First-principles data

1. OH-terminated α-cristobalite SiO2(101) with 4.9 OH nm⁻² as single silanols, reaction O-Ta(NMe2)2(OH)2* + H2O → O-Ta(NMe2)(OH)3* + HNMe2 (co-reactant's ligand exchange; following O-H* + Ta(NMe2)5 → O-Ta(NMe2)4* + HNMe2 and then O-Ta(NMe2)4* + H2O → O-Ta(NMe2)3(OH)* + HNMe2 and then O-Ta(NMe2)3(OH)* + H2O → O-Ta(NMe2)2(OH)2* + HNMe2; the grafted Ta is bonded to one O and one OH of the surface), A_cell = 1.63 nm²: transition-state theory on HSE06-D3(BJ)//r2SCAN+rVV10 (remark: r2SCAN+rVV10 missed its lab check on barriers; the products lie above the transition state) log10 of the number of barrier crossings per second per free site from the gas at 1 Torr and 200 °C 4.8, log10 of the number of barrier crossings per second per free site from the gas at 1 Torr and 300 °C 4.3, log10 of the number of barrier crossings per second per free site from the gas at 1 Torr and 400 °C 3.9, base-10 log of the elementary-step rate constant, in s⁻¹, from the adsorbed initial state at 100 °C 7.6, base-10 log of the elementary-step rate constant, in s⁻¹, from the adsorbed initial state at 200 °C 8.6, base-10 log of the elementary-step rate constant, in s⁻¹, from the adsorbed initial state at 300 °C 9.2